According to r2SCAN, BAl2P2As (space group I-4m2, no. 119) has a formation energy per atom of -0.35 eV atom⁻¹.
According to SevenNet-0 (machine-learned potential), Cs2ThPbSeS3 (space group Pm, no. 6) has a formation energy per atom of -1.38 eV atom⁻¹.
At the r2SCAN level, Ta2VCN2 (space group Pm, no. 6) shows a formation energy per atom of -0.90 eV atom⁻¹.
According to optB86b-vdW, Pb2BiNbO6 (space group C2/m, no. 12) (remark: doubtful: it includes the strain energy of another functional's geometry) has a formation energy per atom of -1.84 eV atom⁻¹.
At the MS2 level, ordered Mg0.5Hg0.5SnP2 (space group I-4, no. 82) (remark: doubtful: it includes the strain energy of another functional's geometry) shows a formation energy per atom of -0.19 eV atom⁻¹.
According to mBEEF, Pb4GeSn3 (space group P-43m) has a formation energy per atom of 0.11 eV atom⁻¹.
At the MACE-MPA-0 (machine-learned potential) level, ordered SnS0.2Se0.4Te0.4 (space group I4mm, no. 107) shows a formation energy per atom of -0.36 eV atom⁻¹.
At the r2SCAN level, HfTiZn4 (space group Pmmm) shows a formation energy per atom of -0.24 eV atom⁻¹.
At the rVV10 level, Zr3S3Se2Te (space group R3) shows a formation energy per atom of -1.43 eV atom⁻¹.
At the SCAN+rVV10 level, TaSn3S4Se4 (space group P3m1, no. 156) shows a formation energy per atom of -0.53 eV atom⁻¹.
At the mBEEF level, ordered MgSiP0.5Sb1.5 (space group C2, no. 5) shows a formation energy per atom of -0.17 eV atom⁻¹.
According to WC, NbRhGe (space group F-43m, no. 216) (remark: doubtful: it includes the strain energy of another functional's geometry) has a formation energy per atom of -0.56 eV atom⁻¹.
According to r2SCAN, Ru3CN2 (space group Amm2, no. 38) has a formation energy per atom of 0.65 eV atom⁻¹.
According to LDA, Lu2PtPd (space group Fm-3m, no. 225) has a formation energy per atom of -1.08 eV atom⁻¹.
At the r2SCAN level, Pb3CaTe4 (space group Cmmm, no. 65) shows a formation energy per atom of -0.85 eV atom⁻¹.
According to PET-MAD-S 1.6 (machine-learned potential), HfZrAuAg (space group P4mm) has a formation energy per atom of -0.35 eV atom⁻¹.